{"formula": "monoclinic Mg₂CdZnO₄", "sg": "C2/m, #12", "case": "(100) plane strained biaxially by +2%, remaining dimensions unchanged", "xc": "PBEsol", "calculated band gap [eV]": 0.54}